Computed values

With r²SCAN, we obtain for a (221)-oriented surface of FePt₅Ga₂ in Cmmm a surface energy of 1.58 J/m2. Calculations on ZrSnO₃ in R3̄ (temperature: 300) with Boltzmann equation in PET-MAD, on a structure that the potential relaxed and DFT didn't yield a mean lattice thermal conductivity with one isotope of each element at 300 K by the Boltzmann equation in a learned potential of 6.83 W/(m K), a share of the lattice thermal conductivity that is tunnelling between modes at 300 K by the Boltzmann equation in a learned potential of 2.27 %, a share of the heat-carrying phonons' scattering that is by four-phonon collisions at 300 K by the Boltzmann equation in a learned potential of 3.8 % and a free path beyond which half of the heat is carried at 300 K by the Boltzmann equation in a learned potential of 53.5 nm. With r²SCAN, we obtain for CaRu₂Ge₂ in I4/mmm a bulk modulus of 113 GPa. Calculations on a (202̄1)-oriented surface of LiSrVF₆ in P3̄1c with r²SCAN (remark: may be polar) yield a surface energy of 0.56 J/m2. With r²SCAN, we obtain for Cu3Ag in P4/nmm a density of 9.59 g/cm³, an energy above competing phases of 57 meV/atom, a cohesive energy of 3.58 eV/atom and a states at Fermi level of 0.29 per eV per atom. With HSE, we obtain for Ag₂GaBSe₄ in I4̄ a lattice thermal conductivity in its best direction at 300 K by the Boltzmann equation in HSE06 of 0.94 W/(m K). Calculations on Tb₅Te₇ in C2/m with r²SCAN+rVV10 yield a volume of 32.0 Å³/atom. Calculations on Sc₇C₅ in C2/m with r²SCAN yield a net magnetic moment of 0.00 μB/atom. Calculations on Ba₇Tl₃O₂ in Cmmm with r²SCAN+rVV10 yield a bulk modulus of 35 GPa. Calculations on Na₂AuP in Cmcm with phonons at Γ and the response to a field (r²SCAN) yield a static permittivity, as AMSET was given it of 21.8 and a polar phonon's effective energy of 23 meV. Calculations on a (331)-oriented surface of Ni₂TiIn in Fm3̄m (no spin) with r²SCAN yield a work function of 4.04 eV. With optB86b-vdW, we obtain for Ta3MoSe8 in Pm a density of 8.17 g/cm³, an energy above competing phases of 10 meV/atom and a states at Fermi level of 0.71 per eV per atom. With r²SCAN, we obtain for TiSnO4 in Cmmm a formation energy of -2.58 eV/atom. Calculations on lead bismuth oxyiodide in I4mm with r²SCAN with spin-orbit coupling yield an overall share of the conduction edge's spins on one axis in r2SCAN of 50 % and a valley splitting of the valence edge in r2SCAN of 23 meV. With r²SCAN, we obtain for YScO3 in Pnma a density of 4.93 g/cm³, an energy above competing phases of 15 meV/atom and a cohesive energy of 7.19 eV/atom. Measurements on it find a density of 4.931 g/cm³ (perovskite, from unit-cell volume). Calculations on YHf₂Ga₉ in P4/mmm with Eliashberg theory (on r²SCAN's linear response, with PBEsol's spin-orbit correction) yield a Sommerfeld coefficient γ in r2SCAN, with any correction for spin-orbit coupling of 13.57 mJ/(mol K²), a superconducting temperature by anisotropic Eliashberg theory in r2SCAN, with any correction for spin-orbit coupling of 1.2 K, an electron-phonon coupling λ of 0.53, a superconducting temperature by isotropic Eliashberg theory of 1.2 K, a London penetration depth without defects of 41 nm and a coherence length without defects in r2SCAN, with any correction for spin-orbit coupling of 641 nm. With self-consistent phonons (a learned potential corrected by r²SCAN, on DFT's structure as the potential relaxed it when warm), we obtain for Lu₃SeS₂ in P3̄m1 (temperature: 300) a lowest static frequency in the superlattice at 300 K by SCPH in a potential corrected to r2SCAN of 46 cm⁻¹, a static frequency of the softest mode that doubles the cell at 300 K by SCPH in a potential corrected to r2SCAN of 46 cm⁻¹, a static frequency of the lowest optical mode at Γ at 300 K by SCPH in a potential corrected to r2SCAN of 80 cm⁻¹, an anharmonicity σ, with zero-point motion, at 300 K by SCPH in a potential corrected to r2SCAN of 0.24, a volume at 300 K by SCPH in a potential corrected to r2SCAN of 20.45 Å³ per atom and a vibrational free energy at 300 K by SCPH in a potential corrected to r2SCAN of -30.6 meV per atom. With r²SCAN+rVV10, we obtain for Y₂Bi in I4/mmm a shear modulus of 33 GPa and a Young's modulus of 82 GPa. Calculations on AgGaSnS4 in I-4 with r²SCAN yield a theoretical band gap of 1.87 eV. With AMSET (on r²SCAN's bands), we obtain for beta-gallium(II) selenide a mobility of electrons in the photodiode of 192.4 cm²/(V s) and a mobility of holes in the photodiode of 104.1 cm²/(V s). With PBE0, we obtain for Lu₂Zr₂O₇ in C2/m a static dielectric constant of 10.4. With r²SCAN, we obtain for Ho2Ni2Cd3 in Cmmm a bulk modulus of 72 GPa. With r²SCAN+U, we obtain for a (201)-oriented surface of BeRh₂O₄ in Pnma (remark: may be polar) a surface energy of 2.13 J/m2. Calculations on BaLa₂PdO₅ in P4/mbm with BSE on r²SCAN yield a linear dichroism of the O K edge of 1.03 Mb and a depth of the O K edge's first peak under the conduction band by the Bethe-Salpeter equation of 1.8 eV. Calculations on SrLu₂S₄ in Pnma with r²SCAN+rVV10 yield a net magnetic moment of 0.00 μB/atom. With r²SCAN+rVV10, for the best-conducting or the mean polarisation, we obtain for Hf₃AlC₂ MAX phase (remark: above a zero of ε1 at 1.66 eV that is too damped to count) an energy of the lowest plasmon for the best-conducting or the mean polarisation of 17.88 eV. Calculations on BiMg₂O₄ in Fd3̄m with r²SCAN yield a largest atomic moment of 0.16 μB, a magnetisation of 0.00 T and a lead of parallel spins over the best other order of -7 meV per magnetic atom. With r²SCAN, we obtain for Y₂Ni₃ in Cmce a density of 6.79 g/cm³, an energy above competing phases of 13 meV/atom, a cohesive energy of 4.80 eV/atom and a states at Fermi level of 0.64 per eV per atom. With r²SCAN+U, with HSE06's ε∞, we obtain for tetragonal strontium nickel tungstate a static dielectric constant of 19.2. Experiment gives Sr(Ni0.5W0.5)O3 (alloy, I4/m) a static permittivity of 18 (ceramic, microwave frequency). Calculations on the (101) surface of SmNi2As2 in P4/nmm (no spin) with r²SCAN yield a work function of 3.27 eV. Calculations on alpha-Sr2V2O7 in P-1 with HSE yield a net magnetic moment of 0.00 μB/atom. Calculations on Mn2Co3Al in P-3m1 with r²SCAN yield a formation energy of -0.27 eV/atom.